Simulation summary

Calculations on a neutral indium-on-bismuth antisite defect in InAuCuBi (space group P3m1, No. 156) (36-atom cell) with LDA yield an electronic density of states near the Fermi level (within about 0.4 eV) of 0.375 states/eV per atom.
With PBEsol, we obtain for the neutral chromium vacancy in quadruple perovskite YCr$_{4}$Cu$_{3}$O$_{12}$ (40-atom cell) an electronic density of states near the Fermi level (within about 0.4 eV) of 0.459 states/eV per atom, a spin polarisation near the Fermi level of 48.62 %, a M$_{tot}$ per cell of 6.443 μB and a largest atomic spin magnetic moment of 1.677 μB.
With r²SCAN+rVV10, we obtain for Mo$_{4}$Ru$_{6}$CoNi (space group Cm, No. 8) an electronic density of states near the Fermi level (within about 0.4 eV) of 0.982 states/eV per atom.
With r2SCAN, we obtain for Hf$_{3}$Ag$_{2}$ (space group I4/mmm, No. 139) an electronic density of states near the Fermi level (within about 0.4 eV) of 0.833 states/eV per atom.
With PBEsol, we obtain for the neutral nickel vacancy in Y$_{2}$IrNi$_{3}$ (space group R-3m, No. 166) (24-atom cell) an electronic density of states near the Fermi level (within about 0.4 eV) of 0.823 states/eV per atom.
Calculations on L12 NbRu$_{3}$ (space group Pm-3m, No. 221) with LDA yield an electronic density of states near the Fermi level (within about 0.4 eV) of 1.116 states/eV per atom.
With r²SCAN+D3(BJ)-ATM+SOC, we obtain for MgZrPd$_{2}$ (space group P4/mmm, No. 123) an electronic density of states near the Fermi level (within about 0.4 eV) of 0.681 states/eV per atom.
Calculations on La$_{8}$CuSn$_{2}$ (space group P-1, No. 2) with SG4 yield an electronic density of states near the Fermi level (within about 0.4 eV) of 1.167 states/eV per atom.
Calculations on a neutral tantalum-on-titanium antisite defect in Ti$_{2}$TaMo$_{2}$ (space group R-3m, No. 166) (35-atom cell) with r²SCAN+rVV10 yield an electronic density of states near the Fermi level (within about 0.4 eV) of 1.024 states/eV per atom.
With r²SCAN+rVV10, we obtain for Sr$_{4}$Zn (space group I4/mmm, No. 139) an electronic density of states near the Fermi level (within about 0.4 eV) of 1.027 states/eV per atom.
Calculations on MgPt$_{7}$Ge$_{2}$Bi$_{2}$ (space group Fmmm, No. 69) with optB88-vdW yield an electronic density of states near the Fermi level (within about 0.4 eV) of 0.531 states/eV per atom.
With N12, we obtain for a substitutional silver impurity at the hafnium site (13-fold site) in Hf$_{5}$Te$_{4}$ (space group I4/m, No. 87) (1 in 15) an electronic density of states near the Fermi level (within about 0.4 eV) of 0.627 states/eV per atom.